First-principles data

transition-state theory on optB88-vdW//r2SCAN+rVV10 run on non-crystalline HfO2 with 6.7 surface OH groups per square nanometer, tetraisopropoxohafnium adsorbed on a full inhibitor layer of (dimethylamino)trimethylsilane (bound by SiMe3(NMe2) + H* → SiC3H9* + C2H7N; 2.5 per nm²), 10 Pa gas pressure, 1.19 nm² cell (remark: not checked against measurements; crowded by its periodic images; one patch of a glass that a learned potential made; with estimated vibrations) finished: log10 of the equilibrium site occupancy (fraction of sites) by the intact molecule at 250 °C, neglecting reactions = -2.9